[LDA] Ni3Fe (R-3m), +2% uniaxial strain along [11-20]: magnetic moment = 1.02 μ_B/atom [experiment: unstrained Fe0.25Ni0.75 (Pm-3m): saturation moment per atom 1.22 μB (single crystal, 300 K, atomically ordered, volume magnetization)]